{"compound": "Ni(CH2CHCH2)Cp adsorbed on Ni-terminated δ-Ni2Si(100) (axes b < a < c) precovered with 2.9 N(CH3)2 per nm²", "system": "1.05 nm² cell", "method": "RPBE//rev-vdW-DF2", "remark": "the same calculation in rev-vdW-DF2 missed its lab check on clean surfaces", "formation energy with respect to gas-phase allyl(cyclopentadienyl)nickel [eV]": 1.49}
{"compound": "OH-terminated α-cristobalite SiO₂(101) bearing 4.9 single Si–OH groups per square nanometer", "system": "intact adsorbed Si(nPr)(OMe)3, coverage 0.61 per nm²", "method": "r2SCAN on r2SCAN+rVV10 geometries", "vacuum-level shift upon adsorption (vs. the adsorbate-free surface) [eV]": -0.87}
{"compound": "hydroxylated hexagonal La₂O₃(0001) with a surface OH concentration of 10.0 × 10¹⁴ cm⁻²", "system": "Ta atom (in C8H24N4Ta; bonded to 4 N, and to 2 O of the surface) of the adsorbed product of the step O-H* + Ta(NMe2)5 → O-Ta(NMe2)4* + HNMe2, coverage 0.83 per nm²", "method": "r2SCAN ΔSCF on r2SCAN+rVV10 geometries", "remark": "not checked against measurements; one of several forms of this termination; the surface is metastable, as it has a lower form; the product may have lower forms; less sure for a transition metal in a compound", "initial-state part of the Ta 4f7/2 shift (relative to Ta bonded to 5 N in gaseous Ta(NMe2)5) [eV]": -0.24}
{"compound": "amorphous InGaZnO_x (In/Ga/Zn molar ratio 3/2/1)", "system": "Ga atom (with a share of the trapped electrons; neighbours O at 1.86, 1.88 and 1.95 Å; nearest metal Ga at 2.60 Å; 1.54 Å from the defect) at an O vacancy (charge 0; the missing O was bonded to 1 In and 2 Ga; nearest metals Ga at 1.5 Å, Ga at 1.7 Å, In at 2.7 Å, Ga at 3.3 Å and Zn at 3.6 Å)", "method": "LAK ΔSCF on r2SCAN geometries", "remark": "not checked against measurements; a learned potential made the glass", "ΔBE(Ga 2p) relative to the Ga mean in the defect-free film [eV]": -0.70}
{"compound": "amorphous InGaZnO₄ quenched at 270 K/ps", "system": "Zn atom (neighbours O at 2.00, 2.01 and 2.02 Å; H at 1.68 Å; nearest metal Zn at 3.05 Å; 1.68 Å from the defect) at two interstitial H from a split H2 (charge 0; as one H on metal and a hydroxyl; the metals nearest to either H are Zn at 1.7 Å, In at 2.1 Å, Zn at 2.5 Å, Zn at 2.5 Å and In at 2.7 Å)", "method": "HSE06 on r2SCAN geometries", "remark": "such values missed their lab check; a learned potential made the glass", "C_Q (e²qQ/h) of ⁶⁷Zn [MHz]": -7.0, "EFG asymmetry parameter η": 0.13}
{"compound": "splitting of Si(CH₃)₂(OH)–OSi(OH)₃ (a cluster mimicking low-k organosilica) at the Si–O bond by HF₂⁻ under aqueous conditions", "system": "3 further explicit waters, etchant at 1 mol/L, an alternative to the lowest path found, direct path with no adduct", "method": "LC-ωPBE-D3(BJ)/SMD//B3LYP-D4", "remark": "this method missed its lab check", "maximum Gibbs energy rise from the reactants or any minimum to a later transition state at 25 °C [kJ mol⁻¹]": 89.0}
{"compound": "GaN(10-10) fully covered by NH₂ on the top Ga sites and H on the top N sites, one per site", "system": "reaction NH2* + N2H4 → NHNH2* + NH3 (surface group's replacement), 0.99 nm² cell", "method": "transition-state theory on r2SCAN+rVV10", "remark": "not checked against measurements; a lower path may exist", "log₁₀ of the first-order rate constant for reaction from the adsorbed state, in s⁻¹, at 300 °C": -2.7, "log₁₀ of the first-order rate constant for reaction from the adsorbed state, in s⁻¹, at 400 °C": -0.5}
{"compound": "α-Al₂O₃", "system": "C–La complex (C_O–La_Al), charge -1, spin 1/2, about C1 symmetry, nucleus: Al with 5 O at 1.89 to 2.04 Å and 1 C at 1.96 Å, 1.96 Å from the atom with the most spin", "method": "r2SCAN on HSE06 geometries", "remark": "the isotropic part lacks core polarization", "²⁷Al Fermi contact coupling A_iso [MHz]": -27.9, "b(²⁷Al) = (A∥ − A_iso)/2 [MHz]": 1.69}
{"compound": "sphalerite (ZnS)", "system": "S vacancy (V_S), net spin 1 μB at charge +1 and 0 μB at charge 0", "method": "r²SCAN", "remark": "one charge is never the lowest (negative U); such energies were too low in their lab check", "vertical emission energy for radiative electron capture at charge state +1 [eV]": 0.65, "vertical photoionization energy for hole emission from charge state +1 [eV]": 2.06}
{"compound": "reaction AlH3(N(CH3)3)* → AlH2(N(CH3)3)* + H* on Al-terminated θ-CuAl2(001) precovered with 0.5 iPr-amd per nm²", "system": "1.83 nm² cell, iPr-amd: N,N'-diisopropylacetamidinate", "method": "RPBE//rev-vdW-DF2", "reaction barrier measured from the adsorbed reactant [eV]": 0.57, "apparent activation energy relative to the gas-phase reactant [eV]": -0.28}
{"compound": "a shorted capacitor of polar (Pca21) Hf0.5Zr0.5O2 (001) between RuAl(110) electrodes", "system": "8 cation planes thick, ordered alloy, CsCl-type RuAl strained to fit the film, abrupt single-domain model, polarization counted from cubic fluorite, with 1/2 O removed and 1/2 F added for each outermost cation at its top interface, polarized toward the top interface", "method": "r2SCAN+rVV10", "remark": "not checked against measurements; includes any change in the interface's reconstruction", "energy change from the stoichiometric interface (relative to O2 and F2 at 0 K, uncorrected) [eV per O replaced]": -0.26}
{"compound": "HfO2", "space_group": "Pca21", "system": "Ti on Hf's site next to interstitial O, charge +1, spin 1/2, about C1 symmetry, nucleus: Ti with 8 O at 1.91 to 2.70 Å, part of the defect, 2.16 Å from the atom with the most spin", "method": "DD-PBE0 on HSE06 geometries", "remark": "this charge is never the stable one; the electron may be partly the host's own", "N↑ − N↓ in the atom's Voronoi cell [electrons]": -0.012}
{"compound": "encounter complex for gas-phase conversion of SnH₂(CH₃)₂ and AlH₃ into SnH₃(CH₃) and AlH₂(CH₃) by ligand exchange", "system": "singlet", "method": "ωB97X-D3(BJ)", "ΔS with respect to the free reactants at 298 K and 1 bar [J/(mol K)]": -119.1, "length of the extra tin-aluminum bond connecting the two reaction partners [Å]": 3.09, "MBO of the extra Sn–Al bond between the two reactants": 0.20, "length of the extra hydrogen-aluminum bond connecting the two reaction partners [Å]": 1.85, "MBO of the extra H–Al bond between the two reactants": 0.29, "q_Hirshfeld (first reactant fragment) [e]": 0.21}
{"compound": "diamond cubic Si", "space_group": "Fd-3m", "system": "Ga on Si's site next to a vacancy of Si, in its lowest form at each charge", "method": "r²SCAN", "P_min (q = 0), lowest principal value of the elastic dipole tensor Pij (P > 0 for expansion) [eV]": -10.4, "intermediate eigenvalue of the elastic dipole tensor in charge state 0 (positive for lattice expansion) [eV]": -4.5, "maximum eigenvalue of the elastic dipole tensor Pij for q = 0 (positive = expansive) [eV]": 2.0}
{"compound": "amorphous InGaZnO_x (In/Ga/Zn molar ratio 4/1/1)", "system": "O atom (bonded to 3 In and 1 Ga; 3.22 Å from the defect) at an O vacancy (charge +2; the missing O was bonded to 4 In; nearest metals In at 2.2 Å, In at 2.5 Å, In at 2.5 Å, In at 2.6 Å and In at 3.1 Å)", "method": "HSE06 on r2SCAN geometries", "remark": "such values missed their lab check; a learned potential made the glass", "C_Q(¹⁷O) [MHz]": -3.13}
{"compound": "TiO₂(101) (anatase, clean surface)", "system": "surface Ti atom (bonded to 5 O, and to I of the adsorbate; 0.8 Å below the adsorbate-free surface's top heavy atom; one of 2 alike) beside intact adsorbed SiH2I2, coverage 0.86 per nm²", "method": "PBEsol ΔSCF on r2SCAN+rVV10 geometries", "remark": "its lab check passed, but had no case like this; at best metastable, as a reacted form is lower; less sure for a transition metal in a compound", "Ti 2p3/2 core-level shift with respect to the substrate line [eV]": -0.14}
{"compound": "tetragonal GeO₂", "system": "substitutional Ag on the Ge site (Ag_Ge), charge 0, spin 1/2, about D2h symmetry, nucleus: O with 3 Ge at 1.86 to 1.89 Å, 4.38 Å from the atom with the most spin, mean of 2 alike", "method": "HSE", "¹⁷O principal hyperfine coupling constant (smallest in magnitude) [MHz]": -9.32, "intermediate-magnitude principal value of the ¹⁷O hyperfine tensor [MHz]": -9.35, "¹⁷O principal hyperfine coupling constant (largest in magnitude) [MHz]": -21.5, "core contribution to the ¹⁷O Fermi contact term [MHz]": 3.02}
{"compound": "gaseous Ga(OAc)2", "system": "name: bis(acetato)gallium", "method": "G0W0@ωB97X-D3(BJ)//ωB97X-D3(BJ)", "remark": "not checked against measurements", "binding energy of occupied level 1 counted down from the HOMO, degenerate levels counted once [eV]": 8.2, "binding energy of occupied level 2 counted down from the HOMO, degenerate levels counted once [eV]": 11.0, "binding energy of occupied level 3 counted down from the HOMO, degenerate levels counted once [eV]": 11.3, "binding energy of occupied level 4 counted down from the HOMO, degenerate levels counted once [eV]": 11.5, "binding energy of occupied level 5 counted down from the HOMO, degenerate levels counted once [eV]": 11.7, "binding energy of occupied level 6 counted down from the HOMO, degenerate levels counted once [eV]": 12.0}
{"compound": "non-crystalline GeSe₂", "system": "reaction Se-Se + CH3OH → Se-OCH3 + H-Se of one molecule with one Se-Se bond, at one 2.36 Å bond picked for a low transition state, with the attacked Se bonded to 1 Ge and 1 Se, and the leaving Se to 1 Se and 1 Ge at an angle of 101° to the bond", "method": "PBE0-D3(BJ) on r2SCAN+rVV10 geometries", "remark": "a learned potential made the glass", "calculated HOMO–LUMO gap at Γ of the initial molecule-free cell [eV]": 2.36, "calculated band gap Eg of the simulation cell (Γ point, pre-reactive complex) [eV]": 2.35, "calculated Γ–Γ gap of the periodic cell in the product configuration [eV]": 2.38}
{"compound": "Zn₂SnO₄ (P₄₁₂₂) with 12.5% Ce substitution for Zn (3.1×10²¹ cm⁻³)", "system": "periodic array of neutral dopants, site beside 4 O, at the undoped r2SCAN lattice, no spin-orbit coupling", "method": "LAK on r2SCAN geometries", "remark": "the same calculation in HSE06 missed its lab check; the mass is rough, as the band is strongly mixed", "optical effective mass of electrons m*_opt [m₀]": 0.608, "bare plasma energy [eV]": 2.65}
{"compound": "a free-standing (001) film of 6 cation layers cut from polar orthorhombic (Pca21) HfO2", "system": "polar axis c, 1×2 cell, with 2 × (OH⁻ added on the positive face and H⁺ added on the negative face), doped with 1 Mg for Hf and 1 O vacancy per 52 Å² cell, dopants in the middle layers", "method": "r2SCAN+rVV10", "remark": "not checked against measurements; the doped film is only metastable; includes a lasting rearrangement of the host", "dopant-induced mean bond-vector change of cation layer 1 (layers counted from the polarization's positive face) [Å]": 0.02, "dopant-induced mean bond-vector change of cation layer 2 (layers counted from the polarization's positive face) [Å]": 0.04, "dopant-induced mean bond-vector change of cation layer 3 (layers counted from the polarization's positive face) [Å]": 0.16, "dopant-induced mean bond-vector change of cation layer 4 (layers counted from the polarization's positive face) [Å]": 0.27, "dopant-induced mean bond-vector change of cation layer 5 (layers counted from the polarization's positive face) [Å]": 0.43, "dopant-induced mean bond-vector change of cation layer 6 (layers counted from the polarization's positive face) [Å]": 0.42}
{"compound": "HfZrO₄", "space_group": "Pc, no. 7", "system": "N–N complex (N_O–N_O), an ordered alloy, in its lowest form at each charge", "method": "DD-r2SCAN", "remark": "the spin is unsure; a doubtful electronic state; its two charges lie on unlike sites or axes; not checked against measurements", "E(+3/+2) - E_VBM [eV]": 2.29, "pressure dependence of the (+3/+2) level above EV, d(ET − EV)/dP [meV/GPa]": -27, "pressure coefficient of the energy separation from the (+3/+2) level up to the CBM [meV/GPa]": 40}
{"compound": "2-atom In cluster on θ-TaN(0001) with a full layer of NH in the sites of the next N", "system": "unreacted with the surface", "method": "r2SCAN+rVV10", "remark": "this method missed its lab check; the program warned about an electronic state; the slab's magnetism may be an artefact; an idealized termination", "heaped or upright minus flat-lying energy difference [eV]": 0.87}
{"compound": "gas-phase oxygen transfer Ir(C2H4)(acac) + N2O → IrO(C2H4)(acac) + N2", "system": "acac: acetylacetonate", "method": "r2SCAN-D4//ωB97X-D3(BJ)", "remark": "the same calculation in ωB97M-V missed its lab check on activation energies; spin-contaminated; strong spin-orbit coupling is left out; a far lower saddle may exist", "H(TS) − H(separated reactants) at 298 K on the singlet (S = 0) surface [kJ mol⁻¹]": -41.1}
{"compound": "the reactant complex of the gas-phase protolysis Ir(EtCp)(CO)2 + HCl → IrCl(CO)2 + EtCpH", "system": "singlet; EtCpH: 1-ethylcyclopentadiene", "method": "ωB97X-D3(BJ)", "Ir-C internuclear distance for the bond broken in going from reactants to products [Å]": 2.24, "MBO(Ir–C) for the bond broken during the reaction": 1.79, "H-Cl internuclear distance for the bond broken in going from reactants to products [Å]": 1.31, "MBO(H–Cl) for the bond broken during the reaction": 0.86, "Ir–Cl distance (bond formed in the reaction) [Å]": 3.72, "Mayer bond order of the Ir–Cl bond formed in the reaction": 0.05}
{"compound": "perovskite-type SrTiO₃ in which bismuth replaces 4 of the strontium atoms and scandium replaces 4 of the titanium atoms in 8 formula units", "system": "one quasi-random cell, stress-free, space group Cc, pseudocubic axes a ≤ b ≤ c", "method": "DFT-LDA", "remark": "the same calculation in PBEsol on the r2SCAN+rVV10 structure missed its lab check", "aa component of the electronic dielectric tensor": 6.01, "ion-clamped dielectric constant along b": 5.85, "c-axis electronic dielectric constant": 5.85}
{"compound": "interstitial H near the interface of HfO2 on In-terminated InAs(001)", "system": "1.3 Å into the InAs from interface 1, the upper cation-terminated (001) face of InAs against HfO2, bonded to 1 O at charge +1, bonded to 1 O at charge -1", "method": "r²SCAN", "remark": "one site in one model; the H stays a proton, with its electrons on the stack's own atoms; its depth differs with its charge; the same calculation in HSE06 missed its lab check", "Hubbard U of the defect level, U_eff, with q = 0 as the middle charge state [eV]": -2.92}
{"compound": "zinc-blende SiGe", "system": "substitutional Mn on the Si site (Mn_Si), an ordered alloy, charge -2, spin 5/2, about Td symmetry, nucleus: Ge with 3 Si at 2.37 Å and 1 Mn at 2.46 Å, 2.46 Å from the atom with the most spin, mean of 4 alike", "method": "r2SCAN on HSE06 geometries", "remark": "a mean over unlike nuclei or directions; the isotropic part lacks core polarization", "isotropic ⁷³Ge hyperfine constant [MHz]": 4.47, "⁷³Ge dipolar hyperfine constant T (A∥ = a_iso + 2T) [MHz]": 0.02}
{"compound": "(0001)-oriented beta-Si₃N₄ with surface concentrations of 6.0 NH₂/nm2 and 6.0 NH/nm2", "system": "reaction N-Zr(C5H5)(NMe2)2* + NH3 + NH3 → N-Zr(C5H5)(NH2)(NMe2)* + HNMe2 + NH3 (co-reactant's ligand exchange; following N-H* + ZrCp(NMe2)3 → N-Zr(C5H5)(NMe2)2* + HNMe2; the grafted Zr is bonded to one NH of the surface), 1.50 nm² cell", "method": "RPBE//r2SCAN+rVV10", "remark": "not checked against measurements", "E_ads of both molecules co-adsorbed before reaction, negative when bound [eV]": 0.30, "reaction energy after byproduct desorption, relative to the separated reactants [eV]": -0.21, "final-state energy with the by-product desorbed, referenced to the isolated reactants (best site found) [eV]": -0.50, "energy of reaction with all products still adsorbed, relative to the isolated reactants [eV]": 0.51, "E_des, both gas-phase products [eV]": -0.72}
{"compound": "first transition state in the aqueous cleavage of the Si-Si bond of SiF2-Si on an edge of a ten-atom cage cut from silicon and capped with H, as on a (100) face (a cluster model of silicon) by HF2⁻ with NH4⁺", "system": "3 further explicit waters, etchant at 1 mol/L, its parts already together, associative path; at this point: Si-F forms", "method": "ωB97M-V/SMD//B3LYP-D4", "WBI(Si–Si_leaving)": 0.93, "IAO atomic charge at the Si centre [e]": 1.19, "IAO atomic charge on the departing Si atom [e]": -0.02, "Si-F Wiberg bond order (forming bond)": 0.15}
{"compound": "a Si dangling bond (backed by two O and one Si) with added Cl near the interface of SiO2 on Si(001) (model 2)", "system": "0.9 Å into the amorphous SiO2 from interface 1", "method": "r²SCAN", "remark": "one site in one model; the defect moves or rebonds away from this site; the site was built around H, so may be tight; a lower structure may be missing; not checked against measurements", "binding energy Eb with respect to a free Cl atom (EF at the Si VBM, Eb > 0 if bound) [eV]": 2.91, "energy gained on binding a free chlorine atom when the Fermi level lies at silicon mid-gap [eV]": 3.29, "energy gained on binding a free chlorine atom when the Fermi level lies at the conduction band minimum of silicon [eV]": 3.67}
{"compound": "gaseous Rh(EtCp)", "system": "name: (ethylcyclopentadienyl)rhodium", "method": "binary-encounter-Bethe (BEB) theory on G0W0 levels//ωB97X-D3(BJ)", "remark": "not checked against measurements", "total electron ionization (EI) cross-section maximum [Å²]": 27.0, "position of the maximum in the electron ionisation cross-section [eV]": 70}